DFT results

TbNbO4 (space group C2/c) by HSE06 -> high-frequency relative permittivity 4.26, real part of the refractive index 2.06, linear birefringence 0.102, reflectance R (hν < E_g) 0.121, electronic polarisability 9.26 Å³ per formula unit
zinc molybdenum oxide ZnMoO4 (space group P21/c, No. 14) by r2SCAN -> electron–LO-phonon coupling constant α_e 4.58, binding energy of the electron polaron 248 meV, Frohlich coupling strength for holes 4.23, polaronic binding energy of a hole 229 meV, effective mass of the hole polaron 7.2 mₑ, effective longitudinal optical phonon frequency 51 meV
NbPtGa (space group F-43m), holes by r²SCAN + SOC (remark: The undoped crystal's own electrons and holes change the coefficient by 10 μV/K or more up to 10¹⁸ per cm³ at 600 K and up to 10¹⁹ at 900 K, and the second set's often at heavier doping and lower temperature too. Those values hang on the gap, and on giving electrons and holes the same relaxation time. HSE06 gives these bands a gap of 0.92 eV) -> S (900 K, doping 1e+18 cm⁻³) 44 μV K⁻¹, S (900 K, doping 1e+19 cm⁻³) 417 μV K⁻¹, S (900 K, doping 1e+20 cm⁻³) 315 μV K⁻¹, S (900 K, doping 1e+21 cm⁻³) 141 μV K⁻¹
Nb2TeO8 (space group C2/m, No. 12) by r2SCAN -> electron–LO-phonon coupling constant α_e 2.04, binding energy of the electron polaron 167 meV, effective mass of the electron polaron 1.2 mₑ, effective longitudinal optical phonon frequency 80 meV
ordered GeSe0.75S0.25 (space group P-1, No. 2) by r²SCAN+rVV10 -> specific heat capacity at constant volume c_V (T = 298 K) 0.339 kJ/(kg K)
KMgCl3 (space group P4/mbm) by r2SCAN -> electron–LO-phonon coupling constant α_e 4.13, binding energy of the electron polaron 122 meV, effective mass of the electron polaron 1.1 mₑ, Frohlich coupling strength for holes 8.62, effective longitudinal optical phonon frequency 28 meV
PdSnS3 (space group C2/m), electrons by r²SCAN + SOC -> highest power factor normalised by the relaxation time at room temperature 6.7 ×10¹⁰ W/(m K² s), highest power factor normalised by the relaxation time at 600 K 22 ×10¹⁰ W/(m K² s), highest power factor normalised by the relaxation time at 900 K 39 ×10¹⁰ W/(m K² s)
SrMn3(BO3)4 (space group C2) by HSE06 -> high-frequency relative permittivity 5.42, real part of the refractive index 2.33, linear birefringence 0.370, reflectance R (hν < E_g) 0.159, electronic polarisability 28.5 Å³ per formula unit
YAgSeS (space group P21, No. 4) by r2SCAN -> k²_max (thickness-shear mode) 0.8 %, maximum effective transverse piezoelectric coefficient e_31,f 0.38 C/m², max. energy harvesting FoM 0.98 GPa
manganese tantalum oxide Mn4Ta2O9 (space group P-3c1, No. 165) by HSE06 -> high-frequency relative permittivity 4.28, real part of the refractive index 2.07, linear birefringence 0.065, reflectance R (hν < E_g) 0.121, electronic polarisability 22.0 Å³ per formula unit
AgTa(PO4)2 (space group C2/m, No. 12), O 1s core level by HSE06 -> electron binding energy with the valence band edge E_v taken as zero 529.03 eV
ordered Hg0.75Cd0.25S (space group I-42m, No. 121), electron transport by HSE06 + SOC -> S (600 K, doping 1e+18 cm⁻³) -281 μV K⁻¹, S (600 K, doping 1e+19 cm⁻³) -118 μV K⁻¹